Experiment gives ZrSiO4 (phase not stated) a formation enthalpy of -2036 kJ/mol, or -3.517 eV/atom (298 K). We ran SevenNet-l3i5 (machine-learned potential) on ZrSiO$_4$ (zirconium orthosilicate) [F$\bar{4}$3m] and found that its formation energy is -2.98 eV/atom.